Calculated properties

LDA predicts that MoCu2Al (P4/mmm) has a density of states within about 0.2 eV of the Fermi energy of 0.310 states/eV per atom and an average vF of 6.207 10⁵ m/s.

r²SCAN predicts that B substituting for Be in NaBeSb (P63/mmc) (under -1.6% of biaxial strain in the (0001) plane, 1 in 8) (remark: doubtful) has a total spin magnetic moment of the cell of 0.997 μB.

r²SCAN+SOC gives Ti2GaAl (Pmmm) a density of states within about 0.4 eV of the Fermi energy of 0.723 states/eV per atom.

HSE06@PBE gives an ultrathin sheet of W3MoS6Se2 (Cm) (2 layers thick) a calculated VBM–CBM gap of 1.70 eV.